Computed values

Compound & System & Theory & Remark & ¹⁷O isotropic hyperfine coupling constant [MHz] & Principal value of A(¹⁷O) with the smallest magnitude [MHz] & Principal ¹⁷O hyperfine coupling constant of intermediate magnitude [MHz] & ¹⁷O hyperfine coupling A$_{zz}$ (largest-magnitude principal value) [MHz] \\
\hline
low-density non-crystalline InGaZnO$_4$ (mass density 5.53 g/cm³) & O atom (neighbours Zn at 1.95 Å (which has 4 O), In at 2.08 Å (5 O), In at 2.08 Å (5 O); 3.44 Å from the defect) at an O vacancy with one H 3.2 Å away (charge 0; as H on metal; the missing O was bonded to 3 In and 1 Ga; the metals nearest to the vacant site are In at 1.9 Å, Zn at 2.1 Å, In at 2.3 Å, Ga at 3.0 Å and Ga at 3.5 Å) & HSE06 on r²SCAN geometries & not checked against measurements; a learned potential made the glass; this form is never the stable one in HSE06 & -53.5 & -42.8 & -43.2 & -74.5 \\